ordered Hf0.5Ti0.5Ni (010) surface in P21/m, no. 11, 4.0 Å thick film by LDA -> density of states within about 0.2 eV of the Fermi level 1.052 states/eV per atom
Ga4N3As in Pm, neutral As vacancy (site 1 of 2), 32-atom cell, from the pure elements by mBEEF (remark: doubtful: it includes the strain energy of another functional's geometry) -> formation energy 0.07 eV
IrRu (110) surface in I41/amd, no. 141, 9.4 Å thick film by GGA-PBEsol -> calculated band gap 0.00 eV
In2MgPo4 (101) surface in I-42m, no. 121, 17.1 Å thick film by HSE -> ionization energy 5.32 eV
V3Pd6Cu2Ag in Cmmm by PET-MAD-S 1.6 (machine-learned potential) -> volume 14.2 Å³/atom
Cs2HgK2Sb2 in R-3m, no. 166 by r²SCAN -> lattice constant a 6.174 Å, lattice constant c 32.13 Å
Ba2GeO2Te2 (110) surface in P21/m, no. 11, 9.3 Å thick film by GGA-PBEsol -> ionization energy 3.15 eV
D022 InPd3, point defect Au_Pd (site 1 of 2), 1 out of 24 by HSE -> substitution energy 0.22 eV